Computed values

Compound, Space group, Case, Theory, Remark, Result
orthorhombic BaCa₂F₆(010), "Immm, No. 71", slab thickness = 5.8 Å, DFT (PBE), -, electron affinity (EA) 2.0 eV
SnSi3Ge4, P-43m, "neutral Ge vacancy, 32-atom cell, from the pure elements", BLYP, -, E_f 1.9 eV
monoclinic K₆BiSbS₈, "Cm, No. 8", -, DFT (PBE), -, E_form -0.8 eV per atom
SnSiO4, Cmmm, "neutral O vacancy (3-fold site), 24-atom cell", DFT (PBEsol), -, maximum host-atom displacement Δr_max 0.235 Å
BaSrTi2O6, Cm, "N substituting for O (site 4 of 4), 16.7% N", DFT (PBE), -, lattice constant a 5.696 Å; b-axis length 5.674 Å; c-axis lattice parameter 8.038 Å; mean nearest-neighbor distance dNN of the dopant site 2.064 Å; ΔV/V (per-atom volumes) 1.243 %
CoNi3Ag4Cu8, P3m1, -, DFT-LDA, doubtful: it includes the strain energy of another functional's geometry, E_form 0.2 eV per atom
orthorhombic BaSrPt₂Sb₆(110), "Amm2, No. 38", slab thickness = 10.6 Å, DFT (PBE), -, workfunction 3.7 eV
trigonal MoReSn₂S₈, "P3m1, No. 156", "neutral vacant S site (Va_S) (site 1 of 8), supercell size: 36 atoms, reference: pure elements", DFT-LDA, doubtful: it includes the strain energy of another functional's geometry, E_f 1.1 eV